Simulation summary

α-cristobalite SiO2(101) with 4.9 F per nm², etch step (*O)2SiF2 + Cl2(g) → (*O)SiClF2 + *OCl (Cl2 breaking the Si-O back bond; once the site has reacted with 1 HF), 1.63 nm² cell
functional: r2SCAN+rVV10
length of the new Si-Cl bond in the product: 1.99 Å
length of the new O-Cl bond in the product: 1.69 Å

Si(100)-(2×1) slab fully Cl-capped at the dimers, one Cl per dimer atom, etch step (*O)2(*SiCl)SiCl + Cl(g) → (*O)2SiCl2 + *SiCl• (Cl• breaking the Si-Si dimer bond; O inserted in two of its back bonds), 1.18 nm² cell
functional: r2SCAN+rVV10
remark: its electronic state is in doubt
length of the new Si-Cl bond in the product: 2.00 Å